| compound | space group | case | method | median energy of optical transitions [eV] |
|---|---|---|---|---|
| chalcopyrite silver selenogallate | - | - | DFT (LDA) | 3.585 |
| Ca4Zr3O10 | I4/mmm, No. 139 | in the unit cell of Sr4Zr3O10 | DFT-r2SCAN | 7.883 |
| rubidium hexafluorotantalate(V) (RbTaF6) | R-3m, No. 166 | - | DFT-PBEsol | 12.34 |
| silicon tetrahydride (SiH4) | C2/c, No. 15 | - | SCAN | 9.103 |
| hafnium(IV) sulfide (HfS2) | P-6m2, No. 187 | - | r2SCAN+D3(BJ) | 5.574 |
| AgCuSO4 | I-4, No. 82 | - | DFT-PBEsol | 7.715 |
| wurtzite-stannite copper zinc tin sulphide | - | at p = 4 GPa | DFT-PBEsol | 4.134 |
| lead(II) titanate (PbTiO3) | R3m, No. 160 | in the unit cell of PbHfO3 | DFT-HSE06 | 7.018 |
| SrP2PtO6 | R-3, No. 148 | in the unit cell of SrB2PtO6 | DFT-PBEsol | 6.337 |
| silicon(IV) chloride (SiCl4) | I-43m, No. 217 | - | r2SCAN+D3(BJ) | 11.09 |
| B3N2P | Fmm2 | at 1 GPa | r2SCAN+D3(BJ) | 4.916 |
| Cu2ZnSiS4 | Pmn21 | - | DFT-PBEsol | 5.388 |
| K2PdS2 | Cmc21 | - | DFT-r2SCAN | 4.925 |
| Ba5Sb2OSe | P4/mmm, No. 123 | in the unit cell of Ba5Bi2OSe | DFT-PBEsol | 3.131 |
| ordered ZnSe0.125Te0.875 | Pmm2, No. 25 | +2.4% shear deformation between [100] and [001] | BEEF-vdW | 4.458 |
| cubic rubidium trifluorocadmate | - | - | DFT-r2SCAN | 14.82 |